DFT results

1. initially adsorbate-free p(2×2) asymmetric-dimer Si(100) slab with F added at an areal density of 13.5 nm⁻², one impact of a neutral 25 eV Ar atom, incident along the normal, aimed at a point 0.1 Å from the highest atom, which is F, on a line that passes 0.10 Å from F 1.0 Å above the top and 1.01 Å from Si 0.2 Å below the top, slab at 0 K, depths below the host's highest atom, negative above it: r²SCAN molecular dynamics (remark: one trajectory, not a mean) projectile kinetic energy E_k at time 1.2 fs 25.01 eV, projectile kinetic energy E_k at time 7.1 fs 24.84 eV, projectile kinetic energy E_k at time 13.1 fs 22.79 eV, projectile kinetic energy E_k at time 19.9 fs 10.92 eV, projectile kinetic energy E_k at time 36.5 fs 1.60 eV, projectile kinetic energy E_k at time 61.2 fs 0.91 eV
2. amorphous SiO2 with Si-CH3 at a density of 4.1 nm⁻², one impact of a neutral 25 eV Xe atom, incident along the normal, on a line that passes 0.98 Å from H 1.2 Å above the top and 1.54 Å from H 1.4 Å above the top, slab at 0 K, depths below the host's highest atom, negative above it: r²SCAN molecular dynamics (remark: the total energy wasn't well conserved; one trajectory, not a mean; a learned potential made the glass) projectile kinetic energy E_k at time 1.3 fs 25.01 eV, projectile kinetic energy E_k at time 11.8 fs 24.79 eV, projectile kinetic energy E_k at time 22.3 fs 23.64 eV, projectile kinetic energy E_k at time 34.3 fs 20.16 eV, projectile kinetic energy E_k at time 46.3 fs 15.64 eV, projectile kinetic energy E_k at time 61.3 fs 11.65 eV
3. bare MgO(100) surface, one impact of a neutral 35 eV Ar atom, incident along the normal, aimed at a point 0.1 Å from the highest Mg atom, on a line that passes 0.10 Å from Mg at the top and 0.09 Å from O 2.1 Å below the top, slab at 0 K, depths below the host's highest atom, negative above it: r²SCAN molecular dynamics (remark: the total energy wasn't well conserved; one trajectory, not a mean) projectile kinetic energy E_k at time 45.4 fs 0.05 eV, projectile kinetic energy E_k at time 79 fs 1.96 eV, projectile kinetic energy E_k at time 97.8 fs 2.91 eV, projectile kinetic energy E_k at time 113.9 fs 3.23 eV, projectile kinetic energy E_k at time 149 fs 3.28 eV, projectile kinetic energy E_k at time 166.3 fs 3.26 eV